Computed values

PBEsol run on LiHF2 (R-3m) finished: formation energy = -2.38 eV per atom; vs experiment: formation enthalpy -945.3 kJ/mol, or -2.449 eV/atom (298 K)
SG4 run on AuIn3As2Se2 (P-4m2) finished: formation energy = -0.17 eV per atom
LDA run on TaW3Se8 (P-6m2) (remark: doubtful: it includes the strain energy of another functional's geometry) finished: formation energy = -0.65 eV per atom
r2SCAN run on Bi1 Ga2 O8 Sb1 (Immm) finished: formation energy = -1.61 eV per atom
LAK run on B1 Ni4 Si1 (P4/mmm) (remark: doubtful: it includes the strain energy of another functional's geometry) finished: formation energy = -0.18 eV per atom
PET-MAD-S 1.6 (machine-learned potential) run on Au2 Cd1 Se4 Si1 (I4̄2m) finished: formation energy = -0.27 eV per atom
WC run on As1 Bi1 K4 Na2 (P6̄m2) finished: formation energy = -0.45 eV per atom
MACE-MPA-0 (machine-learned potential) run on thortveitite-type Mg2As2O7 (C2/m) finished: formation energy = -2.01 eV per atom
HSE06 run on Bi1 Ca2 O6 Pb1 (R3) (remark: doubtful: it includes the strain energy of another functional's geometry) finished: formation energy = -1.77 eV per atom
PBEsol run on NbCrW (P-4m2) finished: formation energy = 0.07 eV per atom
LDA run on Cr5 Nb3 (Im3̄m) (remark: doubtful: it includes the strain energy of another functional's geometry) finished: formation energy = 0.12 eV per atom
r2SCAN-L run on Co1 Pt1 Rh1 Ta1 (Pmmm) (remark: doubtful: it includes the strain energy of another functional's geometry) finished: formation energy = -0.49 eV per atom